Simulation summary

LAK on r²SCAN geometries gives a Zn atom (bonded to 3 O; to 4 O without the defect; 2.31 Å from the defect) at an O vacancy holding one H (charge -1; as H on metal; the missing O was bonded to 1 In and 3 Zn; nearest metals Zn at 1.7 Å, In at 2.0 Å, Zn at 2.3 Å, Zn at 3.1 Å and Zn at 3.2 Å) in amorphous InGaZnO4 of low density (4.75 g/cm³) (remark: such values missed their lab check; a learned potential made the glass; it may ionize in a larger cell; metals trap two of the electrons, and in HSE06 such forms are almost never as stable as charge +1; the sign means little, as η is near 1) a nuclear quadrupole coupling constant C_Q of ⁶⁷Zn of -41.4 MHz.

scalar-relativistic r²SCAN predicts that a free pair of neutral calcium and titanium atoms (lowest electronic state found) has an E(HOMO) at a distance of 0.2 Å of -7.96 eV, an E(HOMO) at a distance of 0.25 Å of -5.30 eV, an E(HOMO) at a distance of 0.3 Å of -5.04 eV, an E(HOMO) at a distance of 0.35 Å of -4.23 eV, an E(HOMO) at a distance of 0.4 Å of -4.69 eV and an E(HOMO) at a distance of 0.45 Å of -5.90 eV.

r²SCAN+rVV10 gives the reaction PH3(g) + H* → PH2* + H2(g) (exchange with a surface group; the two bonds swap partners) at a surface Si atom at a step's edge on hydrogen-covered silicon (001)-2×1 surface containing nonrebonded SB steps (4.73 nm² cell) a ZPE shift of the forward reaction barrier, from the adsorbed state of -0.06 eV, a zero-point energy correction to the transition-state energy relative to the separated reactants of -0.03 eV, a ZPE shift of the initial-state adsorption energy (before reaction) of 0.03 eV and a ZPE contribution to the overall reaction energy, with reactants and products both at infinite separation of -0.09 eV.

DFT-PBEsol gives Mg migration by the interstitial mechanism in alpha-quartz SiO2 [P3221] (path: the lowest for long-range travel along one line, charge +2) (remark: not checked against measurements) a lowest eigenvalue of the saddle-point elastic dipole tensor relative to the orientation-averaged ground state (positive for lattice expansion) of -2.0 eV, a ΔP2 (ΔP1 ≤ ΔP2 ≤ ΔP3), principal values of the saddle-point elastic dipole minus the orientation-averaged ground-state dipole, positive = expansive of 1.1 eV and a highest principal value of the activation elastic dipole tensor (saddle point minus orientation-averaged ground state, positive for expansion) of 2.0 eV.

r²SCAN+rVV10 gives a C atom (in C5H7O2; bonded to H and 2 C) of reacted acetylacetone (enol) (split into C5H7O2 (on Hf) and H (on O)) on pristine (001) facet of m-HfO2 (coverage 0.95 per nm²) (remark: the surface is metastable, as it has a lower form; other products may be lower) a C–H bond length of 1.08 Å, a d_min(C–C) of 1.39 Å, a longest C–C bond of 1.40 Å and a height h above the top non-H atom of the adsorbate-free slab of 2.6 Å.

ωB97M-V without VV10//ωB97X-D3(BJ) gives gaseous SnCl3(NHtBu) (name: (tert-butylamido)trichlorotin) a dipole moment μ of 3.43 D.

HSE06 (relaxed in HSE06) predicts that chlorine incorporated in place of oxygen in an amorphous In-Zn-O network (In-to-Zn ratio of 2 to 1) (at an O site originally bonded to In at 2.11 Å, In at 2.14 Å, In at 2.16 Å, Zn at 2.39 Å, Fermi level at the conduction band minimum, against ½Cl2 and ½O2) (remark: a learned potential made the glass; not checked against measurements; one site in one model; includes a lasting rearrangement of the glass) has a defect formation energy, q = -1 of 2.56 eV.

harmonic transition-state theory on rev-vdW-DF2 predicts that the reaction MoO(C6H6)* → Mo(C6H6)* + O* on Mo(110) (remark: this method missed its lab check on barriers; the saddle has no imaginary mode on a rigid slab; the barrier may be too low, as DFT didn't follow the whole path) has a log10 of the rate constant of the forward reaction in s⁻¹ at 200 °C of 3.6, a log10 of the rate constant of the forward reaction in s⁻¹ at 300 °C of 5.2, a log10 of the rate constant of the forward reaction in s⁻¹ at 400 °C of 6.3 and a log10 of the reverse rate constant in s⁻¹ at 300 °C, per site at unit coverages of 3.7.

ωB97M-V/SMD//B3LYP-D4 gives the aqueous Ge(OSiH3)(SiH3)2-SiH3 + HO2⁻ reaction (oxidation at the Ge–Si bond, cluster model of SiGe under native oxide) (3 further explicit waters, etchant at 1 mol/L, multistep oxidation) (remark: this method missed its lab check; no saddle was found, so a constrained structure stands in for it) a ΔG‡(TS1) vs. separated reactants (Ge–O formation, 25 °C) of 18.3 kJ mol⁻¹.

rev-vdW-DF2 gives the reaction Ru(cod)(CO)2* → Ru(CO)2* + cod* on Ru(0001) (cod: 1,5-cyclooctadiene) (remark: a much lower path may exist; DFT didn't follow the whole path; the saddle is mainly another motion than the bond's breaking) a Ru-C separation at the saddle point for the dissociating bond of 2.58 Å, a ν_imag of the transition state (magnitude, slab frozen) of 47 1/cm, a net QTAIM charge on the adsorbate in the transition state of -0.57 e and a zero-point energy correction to the forward activation energy of -0.15 eV.

optB88-vdW//rev-vdW-DF2 gives the reaction TaH* → Ta* + H* on Si-terminated TaSi2(10-12) (remark: this method puts whole depositions too far uphill; the surface itself rearranges) an energy change of the surface reaction, each species adsorbed on its own of 0.30 eV.

DFT-r2SCAN predicts that an In atom (bonded to 5 O at 2.09 to 2.19 Å) in amorphous InGaZnO_x (In/Ga/Zn molar ratio 3/1/2) (defect-free, quenched sample 3) (remark: such values missed their lab check, which had only other elements; a learned potential made the glass; the sign means little, as η is near 1) has a ¹¹⁵In NMR quadrupolar coupling parameter C_Q of 222 MHz and an electric field gradient asymmetry parameter of 0.92.

HISS gives one added water molecule (whole or as two hydroxyls) in amorphous In2O3 (at a site beside a void where it rests at charge 0 as two hydroxyls, with O bonded to In at 2.16 Å, In at 2.29 Å, In at 2.31 Å, and O bonded to In at 2.12 Å, In at 2.24 Å, In at 2.63 Å, Fermi level at the conduction band minimum, against water vapour) (remark: a learned potential made the glass; not checked against measurements, and a related check on crystals missed; without dispersion; one site in one model) a defect formation energy, q = 0 of -1.75 eV.

DFT-r2SCAN gives nitrogen incorporated in place of oxygen in an amorphous In-Ga-O network (In-to-Ga ratio of 1 to 2) (charge 0, with N bonded to Ga at 1.89 Å, Ga at 1.92 Å, In at 2.18 Å) (remark: a learned potential made the glass) a Bader effective charge of that N of -1.14 e.

PBEsol with a finer k-mesh on r²SCAN+rVV10 geometries predicts that a shorted capacitor of polar (Pca21) HfO2 (111) between N-ended WN(0001) electrodes (6 cation planes thick, NiAs-type WN strained to fit the film, abrupt single-domain model, polarization counted from cubic fluorite) (remark: the same calculation in r2SCAN+rVV10 missed its lab check; the electrode is strained by up to 5.0%; an electrode reconstructed; includes any change in the interface's bonding) has a change in electron barrier height on polarisation reversal (pointing away from the electrode minus towards it) of -0.83 eV.

PBE0-D3(BJ)//ωB97X-D3(BJ) gives gaseous CuO2 (name: copper dioxide) (remark: not checked against measurements; a ground state's spin is unsure) an adiabatic ionisation potential (AIP) for forming the rearranged cation of 10.14 eV.